Calculated properties

[r²SCAN] low-density amorphous InGaZnO4 (4.75 g/cm³), O atom (bonded to 2 In and 1 Ga; 2.93 Å from the defect) at interstitial H (charge -1; as H on metal; nearest metals Zn at 1.7 Å, In at 1.9 Å, In at 3.4 Å, Zn at 3.5 Å and Ga at 3.5 Å) (remark: not checked against measurements; a learned potential made the glass; usually not the lowest form at this charge; includes a lasting rearrangement of the glass; without the cell's charged background, about 0.2 eV higher per unit of positive charge; with the core hole its sign may differ): initial-state oxygen 1s core-electron binding energy minus its mean value in the film without defects = -0.19 eV, change in the atom's initial-state O 1s binding energy on introducing the defect = -0.30 eV